r2SCAN meta-GGA gives BaPdBiO₆ (P312) a density of states within about 0.2 eV of the Fermi level of 0.980 states/eV per atom.